DFT results

Q: What does PBEsol on r²SCAN geometries give for O on N's site (in the electrode's outer plane against the amorphous HfO2; nearest its centre are O at 0.0 Å, Ti at 2.1 Å and Ti at 2.2 Å) in a stack of a-HfO2/a-SiO2 capacitor with TiN(001) top and bottom electrodes and an extra 1.7 O atoms per nm² (remark: atoms' shifts narrowly missed their lab check; one small model of the interface; the stack has a lower, rebuilt form)?
A: The defect-induced initial-state ΔE_B(Ti 2p) for one atom at a distance of 2.1 Å from the defect center is 0.15 eV, the defect-induced Ti 2p BE shift without final-state effects (mean of 3 atoms 2.2 Å from the defect center, lower signed value of the 2 site types there) is 0.06 eV, the initial-state Ti 2p BE shift due to the defect for the atom with the higher of 2 distinct values 2.2 Å from its center is 0.12 eV, the defect-induced initial-state ΔE_B(O 1s) for one atom at a distance of 2.8 Å from the defect center is 0.06 eV, the mean initial-state N 1s core-electron binding energy shift (ΔCEBE) induced by the defect on 4 atoms lying 2.9 Å from its centre is 0.05 eV and the mean initial-state O 1s core-electron binding energy shift (ΔCEBE) induced by the defect on 2 atoms lying 3.0 Å from its centre is 0.07 eV.

Task: estimate the PBEsol on r²SCAN geometries result for interstitial N (1.5 Å outside the electrode's outer plane that the polarization points towards; nearest its centre are N at 0.0 Å, Ti at 2.1 Å and Hf at 2.1 Å) in a stack of orthorhombic Hf0.5Zr0.5O2 thin film between (111)-oriented TiN electrodes, with 5.6 additional oxygen atoms per square nanometer (remark: atoms' shifts narrowly missed their lab check; one small model of the interface; the oxide has a head-to-head domain wall; includes a wider rearrangement of the stack).
Answer: defect-induced initial-state ΔE_B(Ti 2p) for one atom at a distance of 2.1 Å from the defect center -0.12 eV, defect-induced initial-state ΔE_B(Hf 4f) for one atom at a distance of 2.1 Å from the defect center -0.49 eV, defect-induced initial-state ΔE_B(Ti 2p) for one atom at a distance of 2.2 Å from the defect center -0.02 eV, defect-induced initial-state ΔE_B(Hf 4f) for one atom at a distance of 2.3 Å from the defect center -0.01 eV, defect-induced initial-state ΔE_B(Ti 2p) for one atom at a distance of 2.3 Å from the defect center -0.02 eV and change in O 1s binding energy on introducing the defect (initial-state model, single atom, lower in value of 2 kinds of site 2.8 Å from the defect centre) -0.25 eV

Task: estimate the PBEsol on r²SCAN geometries result for Cl on C's site (0.8 Å into the electrode from the electrode's outer plane; nearest its centre are Cl at 0.0 Å, Ti at 2.3 Å and Ti at 2.3 Å) in a stack of monoclinic HfO2(001) between Ti3AlC(001) electrodes (remark: atoms' shifts narrowly missed their lab check; one small model of the interface; includes a wider rearrangement of the stack; the stack's own moments are left out).
Answer: defect-induced Ti 2p BE shift without final-state effects (mean of 2 atoms 2.3 Å from the defect center, lower signed value of the 2 site types there) -0.04 eV, initial-state Ti 2p BE shift due to the defect for the atom with the higher of 2 distinct values 2.3 Å from its center 0.17 eV, change in Ti 2p binding energy on introducing the defect (initial-state model, single atom, lower in value of 2 kinds of site 2.4 Å from the defect centre) 0.00 eV, initial-state Ti 2p BE shift due to the defect for the atom with the higher of 2 distinct values 2.4 Å from its center 0.09 eV, defect-induced initial-state ΔE_B(Al 2p) for one atom at a distance of 3.0 Å from the defect center 0.23 eV and mean initial-state Al 2p core-electron binding energy shift (ΔCEBE) induced by the defect on 2 atoms lying 3.1 Å from its centre 0.09 eV